Calculated properties

α-Al2O3, La–Mg complex (La_{Al}–Mg_{Al}), charge 0, spin 1/2, about C1 symmetry, nucleus: Mg with 6 O at 1.89 to 2.27 Å, part of the defect, 2.27 Å from the atom with the most spin by PBEsol on HSE06 geometries (remark: the isotropic part lacks core polarization) -> A_iso(²⁵Mg) 1.79 MHz, anisotropic ²⁵Mg hyperfine coupling constant b (A∥ = a + 2b) 0.15 MHz
saturated GaAs(110) with one Ga–OH bond per topmost Ga and one As–H bond per topmost As, band of the Ga-O stretch of OH bonded to Ga (6 modes per cell), 1.4 nm² surface cell by r2SCAN+rVV10 -> ⟨d⟩ of the stretching bonds 1.822 Å, Cartesian interatomic force constant along the bond 17.2 eV/Å²
clean (111) surface of iridium, F atom (bonded to Ta; 3.1 Å above the adsorbate-free surface's top heavy atom; one of 2 alike) of intact adsorbed TaF5, 0.98 nm⁻² coverage by PBEsol ΔSCF on r2SCAN+rVV10 geometries (remark: its lab check passed, but had no case like this) -> F 1s binding energy (referenced to the Fermi level, calibrated to one measured line) 684.43 eV
amorphous In-Ga-Zn oxide (In:Ga:Zn = 1:2:1), Ga atom (bonded to 4 O; 3.90 Å from the defect) at an O vacancy holding one H (charge -1; as H on metal; the missing O was bonded to 1 In and 2 Ga; nearest metals Ga at 1.9 Å, Ga at 1.9 Å, Zn at 3.0 Å, Ga at 3.1 Å and Ga at 3.2 Å) by HSE06 on r2SCAN geometries (remark: such values missed their lab check; a learned potential made the glass; it may ionize in a larger cell; metals trap two of the electrons, and in HSE06 such forms are almost never as stable as charge +1; includes a lasting rearrangement of the glass) -> gallium-71 quadrupolar coupling C_Q 12.2 MHz
Ge, substitutional Ag impurity (Ag_{Ge}), lowest formation energy configuration for each q by HSE06 hybrid DFT (remark: the spin is unsure) -> one third of the trace of the isotropic elastic dipole tensor, Tr(P)/3, in the 0 charge state (positive if the defect expands the lattice) 3.0 eV
polar orthorhombic (Pca21) ZrO2, (101) film at +1% biaxial strain, uniform polarization reversal with the polar and spacer layers swapping roles by DFT (PBEsol) (remark: the same calculation in r2SCAN+rVV10 missed its lab check; another path to the same state is lower; real films switch at far lower fields) -> homogeneous-switching coercive field from the path's steepest slope, forward 14.4 MV/cm, E_c,int from the path's maximum slope, backward direction 14.4 MV/cm
protolysis reaction ScBr3(g) + CH3CH(CH3)OH(g) → Sc(CH3CH(CH3)O)Br2(g) + HBr(g) by collision-limit rate theory on ωB97M-V//ωB97X-D3(BJ) (remark: this method missed its lab check on rates; no saddle was found, and the real rate may be far lower; the pair may be trapped as a complex) -> upper-bound log₁₀[k_∞(100 °C)/(cm³ molec⁻¹ s⁻¹)] -10.5, upper-bound log₁₀[k_∞(200 °C)/(cm³ molec⁻¹ s⁻¹)] -10.4, upper-bound log₁₀[k_∞(300 °C)/(cm³ molec⁻¹ s⁻¹)] -10.4, upper-bound log₁₀[k_∞(400 °C)/(cm³ molec⁻¹ s⁻¹)] -10.3
clean (111) surface of platinum, C atom (bonded to 3 H and N; one of 2 alike) of intact adsorbed SiMe3(NMe2), 0.94 nm⁻² coverage by RPBE ΔSCF on r2SCAN+rVV10 geometries (remark: not checked against measurements) -> core-level C 1s binding-energy shift (relative to C bonded to 3 H and N in gaseous SiMe3(NMe2), after adding the adsorbate-free surface's work function) -0.58 eV
reaction of MoO2F2 with H2O2 to form MoO2(OOH)F and HF in the gas phase by CCSD(T)//ωB97X-D3(BJ) (remark: the same calculation in ωB97M-V missed its lab check on transition metals' reaction enthalpies) -> enthalpy of reaction at 298 K 1.8 kJ/mol
gaseous Ir(PF3)3, name: tris(trifluorophosphine)iridium by G0W0@ωB97X-D3(BJ)//ωB97X-D3(BJ) (remark: not checked against measurements) -> IE of occupied level 13, numbered from the top with degenerate levels merged 16.5 eV, IE of occupied level 14, numbered from the top with degenerate levels merged 17.6 eV, IE of occupied level 15, numbered from the top with degenerate levels merged 18.8 eV, IE of occupied level 16, numbered from the top with degenerate levels merged 19.5 eV, IE of occupied level 17, numbered from the top with degenerate levels merged 19.6 eV, IE of occupied level 18, numbered from the top with degenerate levels merged 22.8 eV
VN [No. 187], Ge dopant on a vanadium site (Ge_{V}) by r2SCAN meta-GGA (remark: not checked against measurements) -> Ge impurity formation energy, referenced to bulk Ge and bulk V 5.88 eV
a free-standing (111) film of 6 cation layers cut from polar orthorhombic (Pca21) HfO2, polar axis c, with 1 × (OH⁻ added on the positive face and H⁺ added on the negative face), doped with 2 Al for Hf and 1 O vacancy per 45 Å² cell, dopants in the outermost cation layer at the polarization's positive face by LDA on r2SCAN+rVV10 geometries (remark: not checked against measurements; includes a lasting rearrangement of the host) -> dopant solution energy with corundum Al2O3 and monoclinic HfO2 as reservoirs 0.518 eV per Al
reaction Si2H6* → 2 SiH3* on Si-terminated IrSi(011) (axes b < a < c) precovered with 4.4 PF3 per nm², supercell area of 1.57 nm² by rev-vdW-DF2 (remark: this method missed its lab check on clean surfaces' barriers; only an estimate, as no saddle converged; further bonds break past the saddle) -> forward activation barrier from the adsorbed reactant 1.35 eV, transition-state level on the energy profile, with the gas-phase reactant as zero 1.02 eV
reaction Mo(CH2CHCHCH2)3(g) + 2 (CH3)3CNH2(g) → Mo(s) + 2 CH3C(CH2)CH3(g) + 4 CH3CHCH2(g) + N2(g) by CCSD(T) with measured sublimation enthalpies -> reaction enthalpy ΔH at T = 298 K -0.70 eV
gaseous TaCl3I, name: trichloroiodotantalum by binary-encounter-Bethe (BEB) theory on G0W0 levels//ωB97X-D3(BJ) (remark: not checked against measurements) -> maximum total electron ionization cross section σ_max 20.3 Å², electron ionization (EI) cross-section peak energy 64 eV
zinc-blende AlAs [F-43m], O on As's site, charge +1, C3v symmetry by HSE06 at r2SCAN's lattice (remark: the structure may be metastable in r2SCAN) -> O–Al separation averaged over 3 neighbours of the defect's oxygen atom (64-site supercell, single-k-point sampling) 1.933 Å
shorted FeCAP made of (001)-oriented Pca21 ZrO2 and W(110) electrodes, 8 cation planes thick, bcc W strained to fit the film, abrupt single-domain model, polarization counted from cubic fluorite, with 1 O removed for each outermost cation at its top interface, polarized away from the top interface, planes counted from the interface that the polarization points away from by r2SCAN+rVV10 (remark: not checked against measurements) -> cation–anion polar displacement along the film normal in cation plane 2 0.31 Å, cation–anion polar displacement along the film normal in cation plane 3 0.31 Å, cation–anion polar displacement along the film normal in cation plane 4 0.32 Å, cation–anion polar displacement along the film normal in cation plane 5 0.32 Å, cation–anion polar displacement along the film normal in cation plane 6 0.33 Å, cation–anion polar displacement along the film normal in cation plane 7 0.33 Å
dissociation of Al(C2H5)3* into Al(C2H5)2* and C2H5* on the Al-terminated Al3Ta(110) slab precovered by CH3 at 7.2 per nm², supercell area of 1.4 nm² by rev-vdW-DF2 (remark: this method missed its lab check on clean surfaces' barriers; it may split as it lands; the layer has a lower arrangement that the search missed; only an estimate, as no saddle converged) -> forward activation barrier from the adsorbed reactant 1.69 eV
anatase TiO2(001) with 3.1 HF per nm² adsorbed on the clean surface, 1.28 nm² supercell by r2SCAN+rVV10 (remark: a rebuilt layer, which a real surface needn't reach; the starting surface has a lower form) -> mean Bader charge of added H bonded to 1 O 0.65 e, mean bonded H-O interatomic distance, added H attached to 1 O 0.974 Å
gaseous BMeF2, name: difluoro(methyl)borane by binary-encounter-Bethe (BEB) theory on G0W0 levels//ωB97X-D3(BJ) (remark: not checked against measurements) -> electron-impact ionization rate constant (Maxwellian EEDF, T_e = 2 eV) 2.5e-17 m³/s, electron-impact ionization rate constant (Maxwellian EEDF, T_e = 3 eV) 3.9e-16 m³/s, electron-impact ionization rate constant (Maxwellian EEDF, T_e = 5 eV) 4.2e-15 m³/s, electron-impact ionization rate constant (Maxwellian EEDF, T_e = 10 eV) 3.1e-14 m³/s
clean monoclinic HfO2(-111) surface, C atom (in C2H6N; bonded to 3 H and N; one of 2 alike) of the adsorbed product of the step Sn(NMe2)4 → Sn(NMe2)3* + NMe2*, 0.76 nm⁻² coverage by PBEsol ΔSCF on r2SCAN+rVV10 geometries (remark: not checked against measurements; the product may have lower forms) -> XPS chemical shift of C 1s relative to carbon bonded to 3 H and N in gaseous tetrakis(dimethylamino)tin -0.96 eV
interstitial H in amorphous InGaZnO4, 168-atom sample no. 6 by r2SCAN + transition-state theory (remark: a learned potential made the glass; not checked against measurements) -> proton/deuteron diffusivity ratio (100 °C) 3.8, proton/deuteron diffusivity ratio (200 °C) 2.6, proton/deuteron diffusivity ratio (300 °C) 2.0, proton/deuteron diffusivity ratio (400 °C) 1.8
Ga2O3 [R-3c], corundum-type structure, in shear on (0001) along [1-100], other stresses relaxed by r2SCAN meta-GGA -> minimum Ga–O distance at maximum stress among atoms that are neighbors in the unstrained crystal 1.88 Å, max. Ga-O interatomic distance at max. stress (zero-strain neighbor list) 2.56 Å
gaseous Pt(OH)(hfac), name: (hexafluoroacetylacetonato)(hydroxo)platinum by ωB97M-V//ωB97X-D3(BJ) -> change in cation energy upon geometry optimization from the neutral structure -0.50 eV, change in anion energy upon geometry optimization from the neutral structure -0.57 eV
zircon-type HfSiO4, Ni dopant on a Hf site (Ni_{Hf}), charge 0, spin 1, about C1 symmetry, nucleus: Hf with 8 O at 2.08 to 2.29 Å, 3.28 Å from the atom with the most spin by HSE06 hybrid DFT (remark: hardly checked against measurements for such a metal; the isotropic part lacks core polarization) -> ¹⁷⁷Hf Fermi contact hyperfine interaction -1.49 MHz, dipolar ¹⁷⁷Hf hyperfine coupling constant T (A∥ = a_iso + 2T) 0.08 MHz
an O vacancy near the interface of Al2O3 on As-terminated GaAs(001), 2.2 Å into the amorphous Al2O3 from interface 1, the upper As-terminated (001) face of GaAs against Al2O3, at a site bonded to 4 Al by HSE06 hybrid DFT (remark: one site in one model) -> net spin polarization N↑ − N↓ in charge state 0 0.00 Bohr magnetons, d(Al–Al), shortest across the vacancy in the 0 charge state 2.81 Å
the reaction Sc(Me-amd)Cp2* → Sc(cyclo[CCHCHCHCH])(Me-amd)(Cp)* + H* on Al/Sc-terminated Al3Sc(111) precovered with 3.4 C2H5 per nm², 2.03 nm² cell, Me-amd: N,N'-dimethylacetamidinate by harmonic transition-state theory on RPBE//rev-vdW-DF2 (remark: may be too fast, as any rise to the separated fragments isn't counted; the reactant is unbound in this method, so this means little) -> log10 k_fwd (s⁻¹) at 200 °C -7.2, log10 k_fwd (s⁻¹) at 300 °C -3.5, log10 k_fwd (s⁻¹) at 400 °C -0.9
amorphous InZnO_x (In/Zn = 5/1), O atom (bonded to 4 In; 3.57 Å from the defect) at an O vacancy (charge 0; the missing O was bonded to 3 In and 1 Zn; nearest metals In at 2.1 Å, Zn at 2.1 Å, In at 2.1 Å, In at 2.4 Å and In at 3.8 Å) by r2SCAN meta-GGA (remark: not checked against measurements; a learned potential made the glass; it may ionize in a larger cell; with the core hole its sign may differ) -> ΔE_B(O 1s, initial state) with respect to the pristine-film O average 0.57 eV, O 1s binding energy shift in the initial-state approximation, relative to the same atom without the defect 0.07 eV
Mg_3 on Si(111):CH3, one CH3 per outermost Si atom, lowest-energy geometry found, no chemical reaction with the support by rev-vdW-DF2 (remark: the same calculation in r2SCAN+rVV10 missed its lab check) -> E_b/n relative to isolated adatoms (positive = attractive) 0.12 eV, dissociation energy for loss of one atom as an isolated adatom 0.29 eV, energy per atom relative to the bulk metal 1.13 eV, mean adsorption energy per atom relative to free atoms (positive = exothermic) 0.24 eV
amorphous In-Zn oxide (In:Zn = 1:3), Zn atom (bonded to 4 O; 3.36 Å from the defect) at an O vacancy (charge 0; the missing O was bonded to 2 In and 1 Zn; nearest metals Zn at 1.2 Å, In at 1.9 Å, In at 2.1 Å, Zn at 3.2 Å and Zn at 3.4 Å) by LAK on r2SCAN geometries (remark: such values missed their lab check; a learned potential made the glass) -> zinc-67 quadrupolar coupling C_Q 24.4 MHz
(101)-oriented α-cristobalite SiO2 with 4.9 single surface silanol groups per square nanometer, etch step (*CH2)SiF(CH3)2 + HF(g) + H2O(g) → *CH3 + H2O(g) + SiF2(CH3)2(g) (HF breaking the last Si-C back bond, with H2O as the proton's relay), cell area 1.63 nm² by transition-state theory on RPBE//r2SCAN+rVV10 (remark: r2SCAN+rVV10 missed its lab check on barriers) -> log10 of the rate constant in s⁻¹ for reaction from the adsorbed state at 25 °C -24.7, log10 of the rate constant in s⁻¹ for reaction from the adsorbed state at 250 °C -8.9, log10 of the rate constant in s⁻¹ for reaction from the adsorbed state at 600 °C -0.4
[Co(NH2OH)3(H2O)3]2+ cation in aqueous media, octahedral, quartet, ligand bound by 1 O on N and 2 amine N, protonated at O on N ×2 and amine N; ligand, in any protonation state: hydroxylamine by B3LYP-D4/C-PCM with no outer waters -> bond length from Co to the ligand's O on N 2.042 Å, shortest Co–amine N bond distance 2.152 Å, longest Co–N(amine) distance of the ligand 2.169 Å, r_min(Co–O_water) 2.139 Å, longest Co–OH2 bond length 2.184 Å